crystal	space group	system	functional	remark	result
the reaction CH3OH* → CH3O* + H* on Sc/Si-terminated ScSi(010) (axes c < a < b)	-	-	optB88-vdW//rev-vdW-DF2	not checked against measurements	reaction energy (each species adsorbed separately) -1.41 eV
monoclinic ZrO2	P21/c	Sr on Zr's site, charge -1, spin 1/2, about C1 symmetry, nucleus: O with 1 O at 2.09 Å and 4 Zr at 2.20 to 2.44 Å, 2.09 Å from the atom with the most spin	HSE06	this charge is never the stable one	net p spin on the atom (in its PAW sphere) 0.354 electrons
antiparallel bilayer of CdI2-type ZnCl2 on PtS2 midway between AbC AcB and AbC BaC stacking	-	sites lettered from the bottom, anions in capitals, strained to a common lattice	rev-vdW-DF2	not checked against measurements	energy relative to AbC AcB stacking 12.66 meV per unit cell; interlayer spacing between the facing atomic planes 3.151 Å; electrostatic potential step (vacuum above minus below) 151.1 mV
near-interface O vacancy in HfO2/SiO2/strained Si0.75Ge0.25(001) (in-plane lattice constant of Si)	-	0.7 Å into the amorphous SiO2 from interface 1, the upper (001) face of Si0.75Ge0.25 against SiO2, total charge 0, reaction: Si-Si + HF → Si-F + H-Si	HISS	one path at one site in one model; the products have a lower arrangement; not checked against measurements	energy of the final state relative to the neutral site alone and HF in the gas -1.92 eV
Al(CH3O)(CH3)2* on Al-terminated D0₂₃ (tI16) ZrAl3(110)	-	-	optB88-vdW//rev-vdW-DF2	the same calculation in rev-vdW-DF2 missed its lab check on binding energies; some starts fell apart, so it may be short-lived	harmonic free energy of adsorption at 10 Pa (200 °C) -0.48 eV; harmonic free energy of adsorption at 10 Pa (300 °C) -0.18 eV; harmonic free energy of adsorption at 10 Pa (400 °C) 0.11 eV
bare hexagonal La2O3(0001)	-	C atom (bonded to 3 H and Si; one of 2 alike) of intact adsorbed SiMe2(NMe2)2, coverage 0.83 per nm²	r2SCAN ΔSCF on r2SCAN+rVV10 geometries	not checked against measurements	initial-state part of the C 1s shift (relative to C bonded to 3 H and Si in gaseous SiMe2(NMe2)2) -0.35 eV
the reaction CO* → C* + O* on Mo(110) precovered with 6.2 I per nm²	-	1.12 nm² cell	harmonic transition-state theory on RPBE//rev-vdW-DF2	the barrier may be too high, as the path starts above the reactants' lowest state; any barrier to entering the layer is left out	log10 of the reaction probability per collision from the gas (300 °C, if the layer doesn't block it) -7.9
GaN(0001) with 0.75 ML F (relative to top-layer Ga)	-	ligand transfer F* + SiCl2(CH3)2 → Cl* + SiFCl(CH3)2, which hands Cl to a top Ga atom (originally bonded to 3 N and 3 F), 1.40 nm² cell	RPBE//r2SCAN+rVV10	not checked against measurements; other bonds change too; the polar slab has an unscreened field	adsorption energy before reaction (negative if bound) -0.14 eV; reaction energy (from the separated reactants to the separated products) -0.46 eV; reaction energy (from the separated reactants to the adsorbed products, before desorption) -0.69 eV; desorption energy of the gaseous product 0.22 eV
reaction HCHO* → HCO* + H* on Si-terminated ZrSi2(021) (axes c < a < b)	-	-	optB88-vdW//rev-vdW-DF2	the same calculation in rev-vdW-DF2 missed its lab check	activation barrier from the adsorbed reactant 1.19 eV; energy of the transition state relative to the gas-phase reactant -0.73 eV
Nb	Im-3m	Zn_i migration	r2SCAN	this method missed its lab check	energy of the highest saddle above the substitutional guest 2.96 eV
3C-GaP	-	Re_Ga defect, net spin 1 μB at charge +1 and 0 μB at charge 0	HSE06	-	transition level above valence band (+1/0) 0.39 eV; transition level below conduction band (+1/0) 1.87 eV
the aqueous cleavage of the Si-Sb bond of SiF3-SbH2 (a cluster model of antimony-doped silicon) by OH⁻	-	3 further explicit waters, etchant at 1 mol/L, associative path	PBE0-D3(BJ)/SMD//B3LYP-D4	this method missed its lab check	Gibbs energy of the reactant complex relative to the separated reactants (25 °C) 34.5 kJ/mol; Gibbs energy of the first intermediate relative to the separated reactants (adduct, 25 °C) -57.2 kJ/mol; Gibbs energy of the second transition state relative to the separated reactants (Si-Sb breaks, 25 °C) -26.3 kJ/mol; Gibbs energy of the second intermediate relative to the separated reactants (with the bond broken and a new group on the center, 25 °C) -49.9 kJ/mol; Gibbs energy of the third intermediate relative to the separated reactants (with the bond broken and a new group on the center, 25 °C) -36.3 kJ/mol; Gibbs energy of the fourth transition state relative to the separated reactants (H transfer, 25 °C) -27.7 kJ/mol